First-principles data

SevenNet-0 (machine-learned potential) run on GaAlBAs₃ [P3m1, #156], biaxially strained by -0.8% in the (0001) plane finished: volume = 19.8 Å³/atom
GGA-PBEsol run on BaSrTi2O6 [Pm], +2.25% uniaxial strain along [010] (remark: doubtful: the cells may differ in a second way, such as a distortion that only some of them made, so their differences needn't come from the stated change) finished: lattice constant a = 3.939 Å, lattice constant c = 3.917 Å, mean distance to the nearest neighbour = 2.094 Å, shortest distance from Ti to its first shell of neighbours = 1.884 Å, longest distance from Ti to its first shell of neighbours = 2.056 Å, mean transverse strain = -0.701 %
GFN1-xTB (tight binding) run on Co3NiSi8 [Pm-3m], at 4 GPa finished: volume = 13.5 Å³/atom
rev-vdW-DF2 run on NiBNP [P6̄m2, #187], (0001) biaxial strain, ε∥ = +2.4%, ε⊥ = 0 finished: computed band gap = 0.00 eV
PET-OMat-S (machine-learned potential) run on Re₃MoO₁₂ (rhenium molybdenum oxide) [Cmmm, #65] finished: lowest optical phonon at the zone centre (negative if imaginary) = 32.17 cm⁻¹
vdW-DF-C09 run on ordered Ge₂.₅Sn₀.₅N₄ [Pm, #6] finished: volume = 13.1 Å³/atom
GGA-PBE run on NaSmS₂ (sodium samarium sulfide) [P4/mmm, #123] finished: net magnetic moment = 1.25 μB/atom
MACE-MPA-0 (machine-learned potential) run on Pd-Co compound PdCo₄ [I4/mmm, #139] finished: lowest optical phonon at the zone centre (negative if imaginary) = 101.4 cm⁻¹